Calculated properties

[detailed balance with unit sticking on r²SCAN+rVV10//rev-vdW-DF2] SiH3OH(ads) on Mo(110) (remark: the same calculation in rev-vdW-DF2 missed its lab check on binding energies; some starts fell apart, so it may be short-lived): desorption rate constant at 200 °C, log10(k/s⁻¹) = -14.1, desorption rate constant at 300 °C, log10(k/s⁻¹) = -8.7, desorption rate constant at 400 °C, log10(k/s⁻¹) = -4.9
[r2SCAN] amorphous ternary oxide containing indium and gallium in a mole ratio of 3 to 1, In atom (bonded to 6 O at 2.07 to 2.54 Å), defect-free quenched configuration #1 (remark: such values missed their lab check, which had only other elements; a learned potential made the glass; the sign means little, as η is near 1): ¹¹⁵In quadrupole coupling C_Q (eQV_zz/h) = -204 MHz, quadrupole asymmetry parameter η = 0.91
[HSE06-D3//r²SCAN+rVV10] Zr(NMe2)4 adsorbed on Si(100)-(2×1), with one F on each dimer atom, coverage 0.85 per nm², reacted: split into ZrC4H12N2F2 (with F2 from the surface, unbound) and 2 × C2H6N (on Si), 2 Zr-N bonds opened (remark: not checked against measurements; other products may be lower): reactive chemisorption energy, gas-phase reference (negative = exothermic) = -2.60 eV
[r²SCAN + Kubo-Greenwood on PBEsol geometries] zirconium trialuminide (Al3Zr) (No. 139), aluminum atoms randomly occupying zirconium lattice sites, D0₂₃-type, 12.0 in every 100 lattice sites, corresponding to 48% of the zirconium sites, no phonons, directionally averaged (remark: not checked against measurements): residual electrical resistivity = 76.3 uOhm cm, residual resistivity per unit defect concentration = 6.3 μΩ cm per % of sites
[RPBE//r²SCAN+rVV10] hydroxylated (0001) surface of wurtzite-type ZnO, bearing 5.6 bridging OH groups per square nanometre, reaction OH* + CF3COOH → O2CCF3* + H2O (surface group's replacement), 1.08 nm² slab cell (remark: not checked against measurements; the polar slab has an unscreened field; the product isn't quite the equation's): net reaction energy including product desorption, from separated reactants to separated products = -0.72 eV, pre-desorption reaction energy, from separated reactants to adsorbed products = -1.25 eV, ΔE_des of the gaseous product = 0.52 eV
[r²SCAN+rVV10] slab model of the orthorhombic Pbcn HfO2 (111) surface (free-standing, 3 cation layers), hkl relative to a 4.9 Å × 5.7 Å × 5.2 Å cell, unpassivated (remark: not checked against measurements; it may have no barrier to the lower form; only metastable): effective coordination number in cation layer 1 from the surface, averaged over both faces = 4.9, effective coordination number in cation layer 2 from the surface, averaged over both faces = 5.9
[HSE06] w-AlN:La with La at 25% of cation sites, filling adjacent (0001) cation layers successively, no external stress, supercell composition Al36La12N48 (remark: the same calculation in r2SCAN+rVV10 missed its lab check; the cell is held, and may deform if free): ε∞ (E ⊥ c) = 6.07, optical dielectric constant along the c-axis = 5.21
[CCSD(T)//PBE0-D3(BJ)] gas-phase reaction [Be(NMe2)2]2 → 2 Be(NMe2)2 (remark: not checked against measurements): dissociation enthalpy at 298 K = 231.3 kJ mol⁻¹
[r²SCAN+rVV10] HBr/SiO2(0001) (α-quartz, 3.5 molecules nm⁻² adsorbed on the clean siloxane-bridged surface), lateral cell area of 1.44 nm² (remark: a rebuilt layer, which a real surface needn't reach; from a provisional projection): mean ICOHP for Br-Si pairs where the added Br binds to 1 Si = -7.14 eV, ⟨ICOBI⟩(Br–Si), added Br, CN_Si = 1 = 0.90
[r²SCAN+rVV10] H:Si0.5Ge0.5(100)-2×1 (two H per dimer, one on each atom), reaction Si-H* + SiMe3(NMe2) → Si-SiMe3* + HNMe2 (ligand exchange on a hydrogen-ended surface), 1.22 nm² slab cell (remark: not checked against measurements; one random arrangement of the alloy): activation energy with respect to the adsorbed reactant = 1.17 eV, transition-state energy relative to the separated reactants = 0.73 eV, Eb,rev referenced to the adsorbed products = 0.94 eV, overall activation energy, largest rise from any state to a later one, with desorption included = 1.17 eV
[r²SCAN+rVV10] bare NiAl(110) surface, reaction Hf(NMe2)4 → Hf(NMe2)3* + NMe2* (Hf(NMe2)4 = tetrakis(dimethylamido)hafnium), lateral cell area: 0.92 nm² (remark: crowded by its periodic images; the saddle may be that of another motion): Bader charge of the reacting Al atom at the transition state = 1.94 e, Bader charge of the reacting Hf atom at the transition state = 2.22 e, Bader charge of the reacting N atom at the transition state = -1.40 e
[optB88-vdW//rev-vdW-DF2] CH3NHCH2CH2N(CH3)CH3 adspecies on the Si termination of CoSi2(111) (remark: the same calculation in rev-vdW-DF2 missed its lab check): ΔE_ads (negative for stable adsorption) = -1.79 eV, E_form (ref. CH4(g), NH3(g), H2(g)) = 3.17 eV
[HSE06] O dangling bond (backed by one Si) near the interface of SiO2 on the polar faces of 4H-SiC, 3.3 Å into the amorphous SiO2 from interface 1, the Si face, (0001), of 4H-SiC against SiO2, Fermi level at the VBM of 4H-SiC, against H2 molecules (remark: one site in one model; not checked against measurements): defect formation energy at charge 0, measured from the H-passivated configuration of the site = 3.27 eV, defect formation energy at charge -1, measured from the H-passivated configuration of the site = 4.36 eV
[ωB97M-V//ωB97X-D3(BJ)] Cl⁺ elimination from MgHCl⁺ in vacuum to yield MgH (remark: not checked against measurements): reaction energy for dissociation at 0 K = 7.48 eV
[HSE06 on r²SCAN geometries] low-density amorphous InGaZnO4 (4.75 g/cm³), In atom (bonded to 5 O; 3.66 Å from the defect) at an O vacancy holding one H (charge +1; as H on metal; the missing O was bonded to 2 In and 1 Ga; nearest metals Ga at 1.9 Å, In at 2.1 Å, In at 2.5 Å, Ga at 3.3 Å and In at 3.7 Å) (remark: such values missed their lab check, which had only other elements; a learned potential made the glass): ¹¹⁵In quadrupole coupling C_Q (eQV_zz/h) = 108 MHz
[r²SCAN + defect scattering theory] titanium monosilicide (TiSi) (No. 62), off-center O on the Si site (remark: not checked against measurements; only the initial slope, as a whole at.% may add far less): Δρ0,avg/c in the dilute limit = 34.3 μΩ cm per at.%, a-axis residual resistivity per atomic percent in the dilute limit = 36.5 μΩ cm per at.%, b-axis residual resistivity per atomic percent in the dilute limit = 32.9 μΩ cm per at.%, dilute-limit defect resistivity per at.% for current along c = 33.4 μΩ cm per at.%